Calculated properties

## 3C-SiC [F-43m], Na on Si's site
r2SCAN with HSE06 band edges results
remark: a further charge may be stable; a charge may not be stable
lowest stable defect charge state: -2 e

## monoclinic zirconia [P21/c], interstitial Co atom
r2SCAN with HSE06 band edges results
remark: a lower state may be missing
lowest stable defect charge state: -1 e

## hafnium oxide [Pca21], Ti substituting for Hf
HSE06 results
remark: this method missed its lab check
lowest stable defect charge state: -2 e